Computed values

Formula, Symmetry, Case, Method, Result, experiment
Th2Ge, I4/mcm, (101) surface, r²SCAN, work function φ 2.98 eV, -
KAcRh4As4, P4/mmm, -, r2SCAN+rVV10, D_calc 7.93 g/cm^3; formation energy ΔEcp relative to the most competing phases 50 meV/atom; cohesive energy 4.84 eV per atom; total DOS at the Fermi energy 0.51 per eV per atom, -
"N/OH-functionalized (111) diamond (N:OH = 2:1, ε = +1.5%)", -, -, GGA-PBEsol, grafting energy (ΔE_graft) 0.984 eV per site, -
Ta2GaC MAX phase, -, -, r²SCAN, D_calc 13.00 g/cm^3; formation energy ΔEcp relative to the most competing phases -11 meV/atom; cohesive energy 7.17 eV per atom; total DOS at the Fermi energy 0.38 per eV per atom, density 13.05 g/cm³ (theoretical density from lattice parameters)